We ran r²SCAN on monoclinic Lu3 S4 (C2/m, no. 12) and found that its heat of formation is -2.32 eV atom⁻¹.
When monoclinic As1 Bi6 La3 Sb2 (C2/m, no. 12) is calculated with HSE06, the heat of formation is -0.63 eV atom⁻¹.
We ran BLYP on monoclinic Al1 Ga1 In3 Sb5 (Cm, no. 8) and found that its heat of formation is -0.26 eV atom⁻¹.
We ran HSE06 on orthorhombic Al5 N3 O3 (Pmm2, no. 25) and found that its heat of formation is -2.15 eV atom⁻¹.
We ran HSE06 on trigonal Ge1 Si1 Sn2 (P3m1, no. 156) (remark: doubtful: it includes the strain energy of another functional's geometry) and found that its heat of formation is 0.14 eV atom⁻¹.
When tetragonal Ag2 As1 Li1 Se4 (I-4, no. 82) is calculated with SevenNet-0 (machine-learned potential), the heat of formation is -0.31 eV atom⁻¹.
We ran GGA-PBEsol on cubic Mo3 V1 (Fm-3m, no. 225) and found that its heat of formation is -0.10 eV atom⁻¹.
We ran WC on orthorhombic Hf1 N2 Nb1 (Pmm2, no. 25) (remark: doubtful: it includes the strain energy of another functional's geometry) and found that its heat of formation is -1.39 eV atom⁻¹.
We ran PET-MAD-S 1.6 (machine-learned potential) on monoclinic In1 N3 W1 (P21/m, no. 11) and found that its heat of formation is -0.21 eV atom⁻¹.
We ran HSE06+D3(BJ) on ZrSn2Se6 (R-3) and found that its heat of formation is -0.73 eV atom⁻¹.
When tetragonal Mn1 Nb1 Ru2 (P4/mmm, no. 123) is calculated with MACE-MPA-0 (machine-learned potential), the heat of formation is -0.19 eV atom⁻¹.
When trigonal As1 In1 Se1 Sn1 (P3m1, no. 156) is calculated with r²SCAN+D3(BJ), the heat of formation is -0.35 eV atom⁻¹.